Relaxed structures from a DFT study of these cases:
- an O vacancy with added NH near the interface of orthorhombic Hf0.5Zr0.5O2(100) on amorphous SiO2
- an O vacancy near the interface of orthorhombic Hf0.5Zr0.5O2(100) on amorphous SiO2

They can include metastable forms and reference structures, such as a clean host or a free molecule. Learned potentials proposed many of the starting structures, and made any amorphous part.

A periodic cell (HHf25NO173Si37Zr25, charge +6), relaxed in HSE06:
262
Lattice="11.3069 0 0 0.0483 11.343 0 0 0 25.8547" pbc="T T T"
O 11.177 10.272 0.031
O 6.73 1.05 0.141
O 2.824 6.013 0.082
O 9.29 1.851 0.248
O 4.925 7.674 0.164
O 7.241 8.839 0.232
O 0.299 6.748 0.263
O 4.861 4.094 0.416
O 2.436 10.929 0.355
Hf 1.062 4.941 0.842
Zr 2.439 1.822 0.874
Zr 9.105 4.082 0.875
Hf 3.527 9.269 0.945
Zr 11.272 8.571 1.109
Zr 4.617 5.859 1.156
Zr 6.821 10.684 1.222
Hf 5.928 2.75 1.322
Hf 8.209 7.373 1.333
Hf 10.458 0.585 1.393
O 8.783 10.721 1.748
O 4.25 1.582 1.778
O 10.898 3.701 1.827
O 6.551 6.176 1.839
O 1.831 8.451 1.861
O 7.702 3.309 2.412
O 2.031 3.396 2.41
O 5.341 10.11 2.409
O 0.921 1.081 2.469
O 9.9 7.908 2.502
O 3.271 5.588 2.613
O 8.875 5.59 2.555
O 4.156 7.935 2.595
O 6.513 1.012 2.727
O 11.031 10.205 2.668
O 0.718 6.13 2.923
O 5.321 3.94 3.042
O 7.488 8.648 2.951
O 9.802 1.605 3.115
O 3.015 10.738 3.07
Zr 0.27 2.829 3.537
Zr 2.416 7.313 3.504
Zr 4.604 0.501 3.551
Zr 7.04 5.087 3.56
Zr 9.25 9.671 3.628
Hf 3.434 4.052 3.921
Hf 10.294 6.282 3.927
Hf 5.633 8.59 3.883
Hf 1.25 10.87 3.934
Hf 7.966 1.79 3.969
O 3.493 1.96 4.484
O 10.351 4.22 4.534
O 5.836 6.522 4.462
O 1.266 8.773 4.493
O 8.136 11.087 4.551
O 9.593 8.073 5.009
O 5.073 10.335 5.027
O 0.518 1.272 5.082
O 7.341 3.534 5.063
O 2.763 5.796 5.072
O 1.665 3.545 5.176
O 8.455 5.814 5.178
O 3.951 8.071 5.22
O 6.204 1.274 5.313
O 10.707 10.363 5.268
O 6.981 8.821 5.647
O 4.698 4.239 5.696
O 0.15 6.497 5.719
O 9.192 1.99 5.842
O 2.432 11.065 5.758
Zr 2.321 1.791 6.194
Zr 9.13 4.071 6.195
Zr 4.599 6.319 6.152
Zr 0.1 8.594 6.168
Zr 6.881 10.863 6.203
Hf 1.382 5.116 6.542
Hf 8.131 7.413 6.477
Hf 3.651 9.652 6.525
Hf 10.408 0.568 6.56
Hf 5.901 2.869 6.564
O 6.427 6.262 7.117
O 1.927 8.5 7.105
O 4.171 1.728 7.157
O 10.924 3.951 7.244
O 8.69 10.862 7.249
O 3.153 5.65 7.633
O 9.884 7.99 7.615
O 5.408 10.214 7.641
O 0.807 1.146 7.753
O 2.027 3.378 7.801
O 7.676 3.428 7.755
O 8.799 5.68 7.798
O 4.279 7.969 7.841
O 11.106 10.202 7.844
O 6.566 1.132 7.959
O 7.527 8.557 8.301
O 5.325 3.961 8.367
O 0.769 6.257 8.364
O 3.056 10.781 8.384
Zr 4.742 0.6 8.795
O 9.789 1.689 8.799
Zr 6.968 5.237 8.82
Zr 2.498 7.441 8.761
Zr 9.271 9.694 8.798
Zr 0.203 2.897 8.865
Hf 3.486 4.074 9.105
Hf 10.18 6.441 9.083
Hf 5.721 8.655 9.175
Hf 1.239 10.885 9.177
Hf 7.83 2.018 9.322
O 5.65 6.574 9.701
O 1.355 8.854 9.712
O 3.572 1.965 9.797
O 10.551 4.446 9.989
O 2.77 5.803 10.166
O 9.573 8.158 10.178
O 5.128 10.421 10.261
O 8.35 11.298 10.295
O 1.722 3.472 10.364
O 7.242 3.769 10.429
O 8.44 5.975 10.372
O 10.772 10.355 10.365
O 0.567 1.282 10.55
O 6.133 1.425 10.551
O 3.867 8.153 10.584
O 7.033 9.009 10.858
O 4.568 4.23 11.037
O 11.3 6.685 10.97
O 2.527 11.068 11.246
Hf 10.013 0.683 11.269
O 8.981 2.345 11.297
Hf 1.116 5.136 11.301
Zr 0.129 8.635 11.345
Zr 2.512 1.74 11.399
Zr 4.477 6.299 11.387
Zr 6.601 10.939 11.489
Zr 9.014 4.373 11.556
Hf 8.224 7.62 11.777
Hf 5.958 3.053 12.088
O 6.396 6.42 12.111
Hf 3.469 9.421 12.139
O 11.002 4.053 12.472
O 1.694 8.753 12.479
O 9.807 8.657 12.746
O 4.021 1.541 12.75
O 2.151 6.053 12.77
O 8.848 5.966 13.003
O 9.918 11.178 13.044
O 6.479 1.173 13.089
O 4.528 7.638 13.147
O 5.026 10.533 13.057
O 2.038 3.366 13.238
O 7.531 3.952 13.186
O 7.167 8.438 13.381
Si 6.085 7.281 13.52
O 4.814 3.775 13.59
Si 5.052 0.692 13.729
Si 0.485 3.728 13.84
Si 9.955 9.798 13.922
N 0.947 0.434 14.235
Si 7.87 5.269 14.17
O 2.021 0.545 14.321
Si 3.406 3.744 14.32
Si 1.907 6.041 14.399
O 0.186 9.583 14.468
O 2.886 9.616 14.546
O 11.167 2.451 14.55
O 6.561 6.161 14.601
O 0.605 5.087 14.657
O 3.161 5.208 14.958
O 8.903 9.731 15.112
O 1.621 7.406 15.154
Si 1.491 8.984 15.237
H 3.586 9.783 15.19
O 4.819 0.844 15.32
O 3.034 2.607 15.404
O 8.756 5.064 15.485
O 0.195 0.439 16.052
Si 10.951 1.983 16.114
O 9.413 7.489 16.341
O 9.404 1.932 16.433
Si 4.212 2.016 16.368
O 5.176 3.295 16.543
Si 8.939 9.022 16.6
O 1.406 9.588 16.727
Si 9.351 5.923 16.771
O 0.528 2.923 17.044
O 10.773 5.271 17.158
O 10.136 9.83 17.347
Si 0.236 10.595 17.259
O 7.521 9.14 17.367
O 7.519 3.246 17.506
O 3.674 1.507 17.794
Si 8.746 2.32 17.884
Si 6.038 3.715 17.868
Si 11.137 3.988 18.086
O 8.517 5.749 18.1
O 6.017 5.279 18.261
O 0.437 0.186 18.529
O 8.351 0.947 18.584
O 9.854 3.191 18.676
Si 6.896 8.981 18.898
O 5.522 2.777 19.058
Si 7.277 5.939 19.097
O 5.286 9.047 19.14
Si 4.198 1.903 19.332
O 0.832 4.353 19.25
O 7.269 7.506 19.399
O 1.276 6.927 19.621
O 0.583 9.423 19.821
O 7.561 10.129 19.797
Si 8.391 0.114 19.972
Si 0.168 10.952 20.041
O 4.599 0.553 20.077
O 3.248 2.733 20.35
Si 1.213 5.474 20.33
O 9.926 11.035 20.354
O 7.473 5.128 20.466
Si 1.46 8.271 20.502
O 2.99 8.765 20.488
Si 4.591 8.813 20.612
O 2.669 5.187 20.927
O 0.93 0.416 21.14
O 7.885 1.093 21.115
O 5.093 4.365 21.213
O 5.131 7.465 21.326
Si 3.569 3.958 21.406
O 0.174 5.527 21.573
Si 4.644 0.192 21.666
Si 6.578 4.664 21.734
O 5.032 9.971 21.656
O 0.829 8.022 21.979
O 3.226 0.446 22.343
Si 7.186 1.726 22.389
O 7.207 3.327 22.353
Si 1.659 0.644 22.545
O 5.702 1.103 22.475
Si 0.35 6.656 22.726
O 6.465 5.825 22.855
Si 5.43 7.064 22.859
O 3.337 3.688 22.995
O 1.357 2.113 23.151
O 4.06 6.726 23.638
O 10.316 6.714 23.621
O 8.044 1.362 23.73
O 6.144 8.277 23.693
O 1.216 10.904 23.661
O 1.546 6.315 23.753
Si 2.491 2.843 24.072
Si 2.764 6.966 24.583
O 3.308 1.746 24.936
O 2.601 8.482 25.144
Si 7.918 1.872 25.224
Si 10.15 6.413 25.205
Si 5.876 8.702 25.194
Si 1.125 11.096 25.234
O 1.855 3.563 25.447
O 10.654 4.759 25.478
O 7.431 3.371 25.627
O 5.201 10.114 25.631
O 0.589 1.216 25.792
O 8.62 5.866 25.8
O 9.656 7.962 25.811

A periodic cell (HHf25NO173Si37Zr25, charge +5, net moment 1 μB), relaxed in HSE06:
262
Lattice="11.3069 0 0 0.0483 11.343 0 0 0 25.8547" pbc="T T T"
O 11.176 10.26 0.045
O 6.73 1.037 0.146
O 2.828 5.996 0.106
O 9.29 1.835 0.242
O 4.924 7.657 0.178
O 7.24 8.829 0.238
O 0.297 6.738 0.281
O 4.871 4.089 0.411
O 2.436 10.914 0.365
Zr 2.434 1.812 0.89
Zr 9.104 4.072 0.882
Hf 1.063 4.929 0.858
Hf 3.525 9.252 0.955
Zr 11.27 8.563 1.127
Zr 4.622 5.841 1.182
Zr 6.819 10.673 1.236
Hf 5.928 2.742 1.325
Hf 8.21 7.368 1.345
Hf 10.455 0.579 1.404
O 4.248 1.581 1.784
O 10.895 3.69 1.833
O 6.555 6.177 1.846
O 8.781 10.716 1.755
O 1.829 8.445 1.87
O 7.698 3.305 2.413
O 2.027 3.392 2.417
O 5.333 10.103 2.416
O 0.918 1.076 2.478
O 9.896 7.906 2.514
O 3.262 5.585 2.626
O 8.874 5.586 2.564
O 4.152 7.931 2.611
O 6.507 1.007 2.734
O 11.026 10.203 2.685
O 0.715 6.128 2.931
O 5.316 3.956 3.031
O 7.485 8.652 2.955
O 9.798 1.603 3.115
O 3.008 10.741 3.081
Zr 2.413 7.313 3.524
Zr 4.597 0.497 3.564
Zr 0.268 2.825 3.553
Zr 7.042 5.087 3.572
Zr 9.25 9.67 3.65
Hf 3.433 4.053 3.936
Hf 10.294 6.281 3.942
Hf 5.633 8.589 3.898
Hf 7.964 1.788 3.979
Hf 1.244 10.871 3.956
O 3.498 1.964 4.487
O 10.35 4.221 4.533
O 5.837 6.523 4.465
O 1.262 8.776 4.503
O 8.133 11.085 4.558
O 9.592 8.074 5.019
O 5.075 10.337 5.036
O 0.514 1.276 5.091
O 7.335 3.536 5.061
O 2.766 5.798 5.079
O 1.67 3.546 5.184
O 8.459 5.813 5.189
O 3.954 8.073 5.235
O 6.209 1.274 5.323
O 10.708 10.366 5.3
O 4.701 4.241 5.698
O 0.158 6.506 5.718
O 6.983 8.82 5.655
O 9.186 1.993 5.824
O 2.442 11.071 5.761
Zr 2.32 1.792 6.211
Zr 9.129 4.071 6.209
Zr 4.601 6.322 6.169
Zr 0.096 8.602 6.192
Zr 6.881 10.864 6.221
Hf 8.136 7.417 6.496
Hf 3.655 9.661 6.544
Hf 10.395 0.591 6.604
Hf 5.902 2.87 6.577
Hf 1.383 5.122 6.554
O 6.431 6.263 7.12
O 1.927 8.521 7.115
O 4.174 1.73 7.163
O 10.934 3.968 7.226
O 8.682 10.848 7.265
O 3.157 5.655 7.636
O 9.887 7.992 7.621
O 0.833 1.141 7.741
O 7.671 3.436 7.749
O 5.417 10.216 7.654
O 2.022 3.387 7.817
O 8.802 5.685 7.809
O 4.281 7.976 7.851
O 11.086 10.215 7.891
O 6.567 1.139 7.972
O 7.533 8.546 8.309
O 5.325 3.973 8.369
O 0.775 6.275 8.351
O 3.066 10.782 8.391
O 9.787 1.715 8.641
Zr 4.743 0.611 8.824
Zr 6.963 5.246 8.837
Zr 2.499 7.45 8.773
Zr 9.266 9.692 8.835
Zr 0.201 2.897 8.864
Hf 3.492 4.075 9.121
Hf 10.198 6.426 9.093
Hf 5.726 8.656 9.191
Hf 1.249 10.887 9.203
Hf 7.867 2.017 9.317
O 5.655 6.584 9.708
O 1.344 8.844 9.722
O 3.581 1.984 9.8
O 10.533 4.44 9.958
O 2.769 5.811 10.164
O 9.609 8.139 10.18
O 5.152 10.426 10.28
O 8.403 11.331 10.303
O 1.721 3.483 10.39
O 7.257 3.758 10.43
O 8.44 5.979 10.378
O 10.794 10.352 10.44
O 0.556 1.285 10.467
O 6.158 1.423 10.558
O 3.884 8.165 10.594
O 7.09 9.046 10.836
O 4.573 4.255 11.03
O 11.329 6.649 11.007
O 9.065 2.35 11.222
O 2.547 11.069 11.185
Hf 10.047 0.661 11.361
Zr 2.475 1.753 11.417
Hf 1.18 5.133 11.379
Zr 4.451 6.321 11.426
Zr 0.14 8.612 11.384
Zr 9.029 4.378 11.547
Zr 6.631 10.962 11.507
Hf 8.231 7.63 11.777
Hf 5.941 3.072 12.089
O 6.385 6.452 12.114
Hf 3.489 9.456 12.15
O 10.993 4.067 12.467
O 1.731 8.738 12.462
O 4.037 1.593 12.723
O 2.322 6.107 12.745
O 9.786 8.673 12.734
O 8.851 5.976 13.003
O 5.049 10.576 13.045
O 6.48 1.217 13.104
O 9.753 11.183 13.103
N 1.187 0.757 13.228
O 2.037 3.489 13.222
O 7.528 3.965 13.17
O 4.543 7.688 13.168
O 7.173 8.473 13.366
Si 6.095 7.316 13.525
O 4.808 3.838 13.584
Si 5.042 0.733 13.721
Si 0.471 3.792 13.859
Si 9.925 9.796 13.95
O 1.745 0.529 14.18
Si 7.87 5.278 14.163
Si 3.402 3.797 14.322
Si 1.978 6.126 14.375
O 0.157 9.562 14.403
O 2.892 9.72 14.462
O 11.157 2.528 14.56
O 0.619 5.224 14.555
O 6.574 6.189 14.598
O 3.164 5.246 15
O 1.714 7.504 15.095
H 3.533 10.025 15.116
Si 1.498 9.086 15.169
O 8.896 9.676 15.154
O 4.791 0.864 15.31
O 3.02 2.642 15.375
O 8.74 5.048 15.483
O 0.069 0.393 16.039
Si 10.943 1.931 16.08
Si 4.169 2.033 16.353
O 9.382 1.995 16.393
O 9.439 7.444 16.367
O 5.151 3.301 16.552
Si 8.973 8.978 16.639
O 1.416 9.628 16.677
Si 9.359 5.879 16.776
O 0.527 2.844 17.057
O 10.772 5.194 17.134
Si 0.226 10.619 17.222
O 7.547 9.088 17.397
O 10.164 9.774 17.395
O 7.496 3.232 17.527
O 3.639 1.519 17.782
Si 8.739 2.306 17.855
Si 6.019 3.706 17.877
Si 11.136 3.916 18.076
O 8.528 5.717 18.113
O 6.017 5.271 18.278
O 0.484 0.132 18.543
O 8.343 0.921 18.547
O 9.842 3.152 18.686
Si 6.917 8.949 18.919
O 5.49 2.77 19.065
Si 7.289 5.914 19.109
O 5.303 9.007 19.145
Si 4.167 1.891 19.321
O 0.813 4.316 19.252
O 7.291 7.478 19.439
O 1.243 6.892 19.632
O 7.561 10.119 19.809
Si 8.393 0.111 19.948
O 0.547 9.38 19.896
Si 0.172 10.925 20.038
O 4.564 0.532 20.059
Si 1.191 5.436 20.331
O 9.928 11.047 20.338
O 3.23 2.713 20.36
O 7.471 5.095 20.478
Si 1.456 8.23 20.516
O 2.988 8.72 20.458
Si 4.586 8.781 20.604
O 2.652 5.163 20.928
O 7.887 1.099 21.091
O 0.921 0.394 21.152
O 5.079 4.352 21.223
O 5.122 7.442 21.338
Si 3.555 3.938 21.411
Si 4.627 0.171 21.648
O 0.168 5.483 21.593
O 5.009 9.949 21.643
Si 6.567 4.643 21.741
O 0.882 7.962 22.013
O 3.222 0.433 22.35
O 5.701 1.072 22.448
Si 7.182 1.704 22.376
O 7.187 3.305 22.367
Si 1.653 0.625 22.55
Si 0.365 6.606 22.747
O 6.459 5.806 22.863
Si 5.423 7.043 22.869
O 3.326 3.669 23.002
O 1.35 2.093 23.163
O 10.327 6.697 23.634
O 8.031 1.339 23.726
O 4.055 6.702 23.65
O 6.134 8.258 23.704
O 1.217 10.887 23.674
O 1.547 6.253 23.789
Si 2.484 2.825 24.083
Si 2.763 6.937 24.601
O 3.303 1.732 24.948
Si 7.916 1.856 25.22
Si 10.153 6.403 25.219
O 2.599 8.457 25.152
Si 5.872 8.686 25.206
Si 1.125 11.083 25.245
O 1.852 3.549 25.458
O 10.655 4.75 25.489
O 7.433 3.357 25.625
O 5.196 10.098 25.64
O 0.589 1.202 25.801
O 8.621 5.858 25.81
O 9.657 7.954 25.82

A periodic cell (HHf25NO173Si37Zr25, charge +5, net moment 1 μB), relaxed in HSE06:
262
Lattice="11.3069 0 0 0.0483 11.343 0 0 0 25.8547" pbc="T T T"
O 2.832 5.971 0.11
O 11.184 10.229 0.056
O 6.735 0.999 0.17
O 4.93 7.629 0.189
O 7.244 8.799 0.246
O 9.294 1.801 0.255
O 0.303 6.713 0.292
O 4.865 4.049 0.433
O 2.438 10.887 0.375
Zr 2.434 1.78 0.901
Zr 9.113 4.038 0.893
Hf 1.067 4.904 0.879
Hf 3.528 9.227 0.976
Zr 11.27 8.533 1.143
Zr 4.622 5.81 1.189
Hf 5.927 2.703 1.345
Zr 6.824 10.634 1.26
Hf 10.458 0.543 1.42
Hf 8.208 7.33 1.351
O 4.246 1.538 1.801
O 10.905 3.646 1.842
O 8.787 10.679 1.768
O 6.56 6.129 1.852
O 1.831 8.412 1.882
O 2.033 3.344 2.436
O 7.705 3.259 2.427
O 5.329 10.062 2.435
O 0.922 1.028 2.495
O 9.895 7.862 2.521
O 3.264 5.54 2.63
O 8.884 5.539 2.558
O 4.151 7.887 2.617
O 11.023 10.164 2.708
O 6.505 0.964 2.756
O 0.723 6.083 2.928
O 7.483 8.619 2.953
O 9.801 1.562 3.13
O 5.321 3.902 3.051
O 3.005 10.695 3.104
Zr 2.413 7.277 3.534
Zr 4.593 0.456 3.579
Zr 0.273 2.772 3.571
Zr 7.052 5.032 3.576
Zr 9.249 9.623 3.662
Hf 3.438 4.003 3.943
Hf 10.302 6.23 3.942
Hf 5.629 8.546 3.908
Hf 7.968 1.742 3.998
Hf 1.239 10.825 3.985
O 3.507 1.914 4.517
O 10.358 4.169 4.539
O 5.838 6.479 4.459
O 1.253 8.728 4.516
O 8.136 11.039 4.57
O 9.597 8.019 5.008
O 0.515 1.226 5.12
O 7.334 3.482 5.073
O 2.774 5.751 5.077
O 5.071 10.296 5.063
O 1.68 3.493 5.196
O 8.466 5.748 5.164
O 3.95 8.036 5.241
O 6.215 1.223 5.349
O 10.709 10.313 5.346
O 6.984 8.776 5.64
O 4.692 4.182 5.714
O 0.168 6.458 5.717
O 9.188 1.932 5.845
O 2.442 11.025 5.788
Zr 2.329 1.743 6.24
Zr 9.131 4.01 6.215
Zr 4.608 6.272 6.159
Zr 0.085 8.549 6.221
Zr 6.88 10.812 6.221
Hf 1.395 5.072 6.549
Hf 8.145 7.35 6.462
Hf 5.893 2.812 6.605
Hf 3.662 9.629 6.565
Hf 10.386 0.531 6.659
O 6.436 6.175 7.086
O 1.928 8.505 7.128
O 4.179 1.645 7.215
O 10.953 3.937 7.221
O 8.649 10.783 7.291
O 3.171 5.62 7.636
O 9.871 7.931 7.597
O 5.442 10.167 7.71
O 0.841 1.09 7.765
O 2.037 3.348 7.838
O 7.664 3.386 7.754
O 8.817 5.623 7.772
O 4.301 7.934 7.835
O 6.55 1.105 8.031
O 11.019 10.186 7.99
O 7.513 8.399 8.238
O 0.806 6.239 8.331
O 5.326 3.933 8.379
O 3.087 10.726 8.439
O 9.791 1.712 8.641
Zr 6.973 5.2 8.81
Zr 2.522 7.416 8.769
Zr 4.761 0.541 8.904
Zr 0.196 2.867 8.877
Zr 9.109 9.608 8.886
Hf 10.241 6.34 9.045
Hf 3.505 4.068 9.127
Hf 5.725 8.6 9.182
Hf 1.224 10.844 9.225
Hf 7.861 1.979 9.359
O 5.665 6.541 9.685
O 1.38 8.798 9.73
O 3.636 1.994 9.828
O 10.445 4.365 9.906
O 9.749 8.057 10.128
O 8.419 0.03 10.236
O 2.794 5.8 10.173
O 8.44 5.965 10.327
O 1.734 3.484 10.419
O 7.249 3.732 10.449
O 5.238 10.299 10.422
O 0.569 1.278 10.484
O 3.913 8.136 10.558
O 7.427 9.15 10.552
O 10.886 10.312 10.602
O 6.205 1.334 10.657
O 4.593 4.276 11.047
O 0.095 6.548 11.023
O 2.607 11.106 11.132
O 9.062 2.337 11.288
Hf 10.035 0.637 11.38
Zr 2.511 1.744 11.399
Zr 4.471 6.328 11.447
Zr 0.219 8.539 11.399
Zr 9.041 4.367 11.525
Hf 1.304 5.115 11.482
Hf 8.311 7.628 11.62
Zr 6.784 10.865 11.632
Hf 5.937 3.085 12.137
O 6.425 6.666 12.051
Hf 3.567 9.531 12.08
O 10.984 4.045 12.448
O 1.819 8.768 12.443
O 4.064 1.69 12.739
O 2.538 6.168 12.726
O 9.819 8.528 12.713
O 8.894 6.026 12.928
O 9.279 11.004 12.941
O 7.12 8.845 13.031
O 5.063 10.659 13.054
O 6.498 1.307 13.211
O 7.46 4.112 13.177
O 4.578 7.862 13.156
O 2.009 3.615 13.255
N 0.326 0.763 13.359
Si 6.157 7.608 13.408
O 1.451 0.885 13.466
O 4.776 3.975 13.6
Si 5.047 0.799 13.74
Si 9.758 9.722 13.848
Si 0.437 3.94 13.87
Si 7.885 5.442 14.111
O 0.052 9.733 14.244
O 0.603 5.471 14.34
Si 2.043 6.274 14.321
Si 3.383 3.894 14.36
O 2.737 10.078 14.36
O 6.733 6.56 14.511
O 11.151 2.751 14.696
O 1.772 7.697 14.934
Si 1.427 9.262 15.01
H 3.301 10.463 15.045
O 3.086 5.322 15.078
O 8.813 9.535 15.107
O 4.72 0.886 15.323
O 2.994 2.704 15.372
O 8.71 5.173 15.454
O 0.219 0.498 15.996
Si 11.014 2.005 16.154
Si 4.13 2.073 16.355
O 9.45 1.96 16.463
O 5.132 3.327 16.543
O 9.533 7.484 16.474
Si 8.969 8.995 16.647
O 1.323 9.639 16.567
Si 9.369 5.907 16.786
O 10.762 5.154 17.093
O 0.577 2.856 17.188
Si 0.226 10.69 17.163
O 10.107 9.939 17.303
O 7.545 9.082 17.407
O 7.5 3.237 17.47
O 3.614 1.559 17.789
Si 8.733 2.321 17.878
Si 6.027 3.711 17.856
Si 11.12 3.943 18.132
O 8.543 5.716 18.122
O 6.032 5.275 18.264
O 0.507 0.137 18.517
O 8.282 0.961 18.578
O 9.812 3.186 18.724
Si 6.914 8.947 18.93
O 5.503 2.778 19.049
Si 7.295 5.912 19.11
O 5.303 9.014 19.159
Si 4.17 1.912 19.322
O 0.784 4.373 19.297
O 7.287 7.474 19.445
O 1.286 6.924 19.665
O 7.577 10.111 19.814
O 0.536 9.389 19.888
Si 8.382 0.119 19.956
Si 0.179 10.94 20.015
O 4.566 0.552 20.059
O 9.935 11.086 20.295
O 3.235 2.731 20.364
Si 1.204 5.474 20.371
O 7.472 5.085 20.473
Si 1.461 8.27 20.543
O 2.987 8.784 20.498
Si 4.589 8.806 20.623
O 2.657 5.17 20.968
O 0.92 0.393 21.147
O 7.882 1.07 21.128
O 5.087 4.345 21.241
Si 3.56 3.939 21.435
O 5.106 7.456 21.35
Si 4.628 0.19 21.649
O 0.164 5.525 21.611
O 5.045 9.975 21.647
Si 6.578 4.641 21.747
O 0.872 8.002 22.035
O 3.216 0.42 22.344
Si 7.177 1.707 22.396
O 7.21 3.309 22.374
O 5.68 1.112 22.455
Si 1.647 0.614 22.552
Si 0.363 6.641 22.769
O 6.473 5.815 22.855
Si 5.423 7.042 22.875
O 3.332 3.652 23.021
O 1.351 2.082 23.17
O 8.017 1.324 23.744
O 4.064 6.678 23.661
O 10.326 6.7 23.655
O 6.128 8.257 23.712
O 1.216 10.876 23.678
O 1.552 6.269 23.792
Si 2.486 2.804 24.098
Si 2.774 6.923 24.614
O 3.301 1.703 24.956
Si 7.914 1.825 25.244
Si 10.156 6.378 25.234
O 2.613 8.442 25.165
Si 5.872 8.665 25.221
Si 1.129 11.057 25.254
O 1.857 3.524 25.475
O 10.662 4.725 25.502
O 7.431 3.324 25.648
O 5.199 10.074 25.664
O 0.59 1.174 25.815
O 8.625 5.825 25.813
O 9.658 7.926 25.837
